Calculated properties

We ran HSE06 on r2SCAN geometries on an In atom (neighbours O at 2.05, 2.15, 2.16, 2.21 and 2.39 Å; nearest metal Zn at 2.93 Å; 2.14 Å from the defect) at an O vacancy (charge +1; the missing O was bonded to 3 In and 1 Ga; nearest metals In at 2.0 Å, In at 2.1 Å, In at 2.4 Å, Ga at 2.4 Å and Ga at 2.9 Å) in InGaZnO4 (amorphous) (remark: not checked against measurements; a learned potential made the glass; this method's Ga and In couplings were 30 to 70% too small in two measured radicals; the isotropic part lacks core polarization; this form is never the stable one in HSE06) and found that its isotropic ¹¹⁵In hyperfine coupling is 392 MHz, its principal ¹¹⁵In hyperfine value (smallest in size) is 364 MHz, its principal ¹¹⁵In hyperfine value (middle in size) is 366 MHz and its principal ¹¹⁵In hyperfine value (largest in size) is 445 MHz.